Calculated properties

Formula & System & Method & Remark & Result \\
\hline
oxygen vacancy (V_O) in the vicinity of the HfSiO4/Si(001) interface & a-HfSiO4 on the top Si(001) face, 0.8 Å into the HfSiO4 from interface 1, site coordination 2 Si & TASK & one site in one model; shallow levels aren't counted; a nearby site is lower; a lower state of another sort isn't counted & q for all E_F within the Si band gap 0.00 e \\
reaction Al(N(CH3)2)2* → Al(N(CH3)2)* + N(CH3)2* on Al/Cu-terminated θ-CuAl2(101) & - & harmonic transition-state theory on optB88-vdW//rev-vdW-DF2 & the same calculation in rev-vdW-DF2 missed its lab check on barriers; the surface itself rearranges & lg(k_fwd/s⁻¹) at 200 °C 9.4; lg(k_fwd/s⁻¹) at 300 °C 10.1; lg(k_fwd/s⁻¹) at 400 °C 10.6; log10 of the reverse rate constant in s⁻¹ at 300 °C, per site at unit coverages 9.1 \\
gaseous TaCl3(OiPr)2 & name: trichlorodiisopropoxotantalum & ωB97M-V//ωB97X-D3(BJ) & not checked against measurements & ionisation energy (vertical) 10.39 eV; first adiabatic ionization energy 9.18 eV; vertical EA 1.20 eV; adiabatic electron affinity EA_ad 1.66 eV; anion VDE 2.11 eV \\
amorphous SiO2 with 4.1 OH per nm² & band of the bend of OH bonded to Si (mixed with the motion of the slab's own bonds; the 3rd highest in wavenumber of 3 such; one mode per cell) at the reacting site before the step O-H* + O-MoOCl3* → (O)2MoOCl2* + HCl (earlier: MoOCl4 binds at O-H and loses Cl as HCl), 1.5 nm² cell & r²SCAN+rVV10 & such values missed their lab check in r2SCAN+rVV10; one small patch, and a learned potential made the glass & ω_harm 832 1/cm \\